First-principles data

Q: What does PET-OMAD-S (machine-learned potential) give for rhombohedral Hg$_4$Cd$_3$STe$_6$ [R3m, rhombohedral]?
A: The isotropic shear modulus μ (Hill approximation) is 12.37 GPa, the Young's modulus (Voigt–Reuss–Hill average) is 33.78 GPa, the elastic constant C$_{11}$ is 63.01 GPa, the elastic constant C$_{12}$ is 33.92 GPa, the elastic constant C$_{13}$ is 28.69 GPa and the elastic constant C$_{33}$ is 69.52 GPa.

Q: What does MVS give for tetragonal GaAl$_2$CuFe$_2$ [I4/mmm, tetragonal]?
A: The total magnetic moment per atom is 0.6 μB per atom.

Q: What does DFT-PBEsol give for trigonal Cu$_2$YLaSi$_2$ [P$\bar{3}$m1, trigonal]?
A: The formation enthalpy is -0.7 eV per atom.

Q: What does GLLB-SC give for monoclinic SnCd$_2$Se$_3$S [Cm, monoclinic] ([001] axis strained uniaxially by +3.6%)?
A: The calculated bandgap is 2.3 eV.

Q: What does DFT (r2SCAN) give for monoclinic Sn$_3$TiS$_6$Se$_2$ [C2, monoclinic] ((100) in-plane biaxial strain of +0.8%)?
A: The strain-induced change in total energy is 0.511 meV atom⁻¹ and the ⟨σ$_∥$⟩ (tension positive) is 0.503 GPa.

Task: estimate the HSE06+D3(BJ) result for monoclinic MoNbSe$_4$ [Pm, monoclinic].
Answer: DOS near E$_F$ (about ±0.2 eV) 0.342 states/eV per atom

Q: What does DFT (r2SCAN) give for trigonal Al$_6$Ni$_2$CoRu [P3m1, trigonal]?
A: The bulk elastic modulus is 148 GPa.

Task: estimate the DFT-PBEsol result for monoclinic Zn$_4$Hg$_3$Te$_7$ [Cm, monoclinic].
Answer: lowest zone-center optical phonon frequency (negative if imaginary) 22.05 1/cm

Task: estimate the hybrid DFT (HSE06) result for zinc-blende magnesium selenide [F$\bar{4}$3m, cubic].
Answer: calculated smallest direct gap 3.604 eV and harmonic mean of the directional hole effective masses 0.533 m_e
Experiment gives it a band gap of 4.0 eV (zincblende).

Q: What does HSE06+D3 give for monoclinic gold(III) chloride (AuCl$_3$) [P2$_1$/c, monoclinic] ([100] axis strained uniaxially by -0.5%)?
A: The calculated bandgap is 2.6 eV.

Task: estimate the PET-OMat-S+D3(BJ) (machine-learned potential) result for MgAgGaSe3 [Cm].
Answer: formation enthalpy -0.6 eV per atom

Task: estimate the SevenNet-0 (machine-learned potential) result for trigonal MoRu$_2$TiN$_4$ [P$\bar{3}$m1, trigonal] (remark: without LO-TO splitting).
Answer: highest-frequency Γ mode without LO–TO splitting 588 1/cm